Calculated properties

According to PBEsol, Fe substituting for Pt (Fe_Pt) in BaPtSi3 (No. 107) (substituted fraction x = 1/5) has a substitution energy of 1.87 eV.

According to PBE, Pb substituting for Sb (Pb_Sb) in half-Heusler ScNiSb (No. 216) (substituted fraction x = 1/8) has a substitution energy of 1.50 eV.

At the r2SCAN level, Si substituting for As (Si_As) in SrIn2As2 (No. 194) (substituted fraction x = 1/12) (remark: doubtful) shows a substitution energy of 1.76 eV.

At the PBE level, Zr substituting for Ga (Zr_Ga) in Al3GaO6 (No. 146) (substituted fraction x = 1/4) (remark: doubtful: it includes the strain energy of another functional's geometry) shows a substitution energy of -0.69 eV.

At the PBEsol level, Cl substituting for Se (site 4 of 5) in a sheet of Sn3SSe5 (1 in 15) shows a substitution energy of -0.90 eV.

At the r2SCAN level, Cd substituting for In (Cd_In) in InI (No. 15) (substituted fraction x = 1/14) shows a substitution energy of 0.93 eV.

According to PBE, Cd substituting for Ga in GaAlP2 (P-4m2) (1 in 8) (remark: doubtful) has a substitution energy of 1.55 eV.

At the LAK level, Bi substituting for Mo (site 1 of 2) in MoN (P63/mmc) (1 in 16) (remark: doubtful: it includes the strain energy of another functional's geometry) shows a substitution energy of 6.47 eV.

At the PET-MAD-S 1.6 (machine-learned potential) level, Mg substituting for Cd (Mg_Cd) in Nb2Cd3P4 (No. 215) (substituted fraction x = 1/12) shows a substitution energy of -0.87 eV.

According to PET-MAD-S 1.6 (machine-learned potential), F substituting for C (F_C) in Hf2TiCN2 (No. 156) (substituted fraction x = 1/4) has a substitution energy of -1.34 eV.